First-principles data

When AgCuGa2Se4 [I-4, no. 82] (ε_[110] = -0.75%, uniaxial) is calculated with PBEsol (remark: doubtful: the gap is so narrow that the bands may be crossed or inverted), the calculated minimum vertical band gap is 0.133 eV.
When Ba3Ti2O7 [Fmm2] is calculated with PBEsol, the average volume per atom is 14.0 Å³ per atom.
When PbBi2SnO6 [R32, no. 155] (pressurized to 6 GPa) is calculated with PBE, the direction-averaged hole mass m_h (harmonic mean) is 0.363 m_0.
When Cu2SiO4 [I41/amd, no. 141] (ε_[001] = -1.5%, uniaxial) is calculated with PBEsol, the spin polarization around the Fermi energy is -5.69 %, the max. atomic spin moment m_s is 0.585 μ_B and the strain energy is 0.586 meV/atom.
We ran SevenNet-0 (machine-learned potential) on BaPbTi2O6 [I4mm] (+2% biaxial strain in the (110) plane) and found that its strain energy is 3.227 meV/atom and its avg. in-plane stress (+ = tension) is 1.724 GPa.
We ran PBEsol on MgCd2Zn3O6 [Cm, no. 8] (ε_[001] = -3%, uniaxial) and found that its strain energy is 2.965 meV/atom and its uniaxial stress σ (positive in tension) is -2.229 GPa.
We ran MACE-MPA-0 (machine-learned potential) on Mn2Ni4TlGa [R-3m, no. 166] and found that its formation energy per atom is -0.08 eV/atom.
We ran MS2 on ordered Si0.125Ge0.875 [P-43m, no. 215] and found that its calculated band gap is 0.60 eV.
We ran revTPSS on rock-salt InSe (pressurized to 1 GPa) and found that its N(E) within ~0.2 eV of E_F is 0.487 states/eV per atom.
When Na2CaOF2 [P4/mmm] (+1% uniaxial strain along [001]) is calculated with HSE06@PBE, the calculated band gap is 3.79 eV.
We ran PET-OMat-S (machine-learned potential) on ordered Zn0.5Cd0.5Se0.5Te0.5 [Pmm2, no. 25] (ε_[010] = +1%, uniaxial) and found that its strain energy is 0.496 meV/atom and its uniaxial stress σ (positive in tension) is 0.525 GPa.
When Y2HfSiO7 [Cm, no. 8] is calculated with r2SCAN (remark: doubtful: it includes the strain energy of another functional's geometry), the formation energy per atom is -3.67 eV/atom.